When the MgO2H2(0001)/Si(100) interface, fit 2 is calculated with r²SCAN+rVV10, the shortest nearest-neighbour distance across the interface is 2.53 Å and the interfacial dipole shift is -0.632 eV.
When the AuSn4(010)/CdO(100) interface is calculated with r²SCAN+rVV10 (remark: this method failed a lab check: work of separation), the ideal work of separation (W_sep) is 0.940 J/m².
We ran r²SCAN+rVV10 with HSE06 band edges on the t-ZrO2(001)/Pb2ZrTiO6(110) [perovskite (100)] heterojunction and found that its ΔE_v (ZrO2 relative to Pb2ZrTiO6) is -1.54 eV.
We ran r²SCAN+rVV10 with HSE06 band edges on Fm-3m YH2(110) on I41/amd HfSiO4(101) (remark: this method failed a lab check: a barrier's change between two metals on one substrate) and found that its electron barrier height is 2.34 eV and its hole barrier height is 4.95 eV.
We ran r²SCAN+rVV10 with HSE06 band edges on the Ba3V2O8(01-12)/CuGaS2(101) heterojunction and found that its ΔE_v (Ba3V2O8 relative to CuGaS2) is -2.65 eV and its ΔE_c (Ba3V2O8 relative to CuGaS2) is 0.512 eV.
We ran r²SCAN+rVV10 with HSE06 band edges on C2/c Ta2O5(110) on Pm-3m PbTiO3(100) and found that its ΔE_v (Ta2O5 relative to PbTiO3) is -0.908 eV and its ΔE_c (Ta2O5 relative to PbTiO3) is 1.07 eV.
We ran a dielectric-dependent hybrid + spin-orbit coupling on Ba0.5Pb0.5HfO3/Ba0.5Pb0.5Hf0.5Ti0.5O3 on BiIn0.75Lu0.25O3(001) (remark: this method failed a lab check: barrier for electrons) and found that its ΔE_c (Ba0.5Pb0.5Hf0.5Ti0.5O3 relative to Ba0.5Pb0.5HfO3) is -0.897 eV.
When the MgF2(100)/Sr2NI(10-14) heterojunction is calculated with r²SCAN+rVV10 with HSE06 band edges, the ΔE_v (MgF2 relative to Sr2NI) is -6.00 eV and the ΔE_c (MgF2 relative to Sr2NI) is 0.836 eV.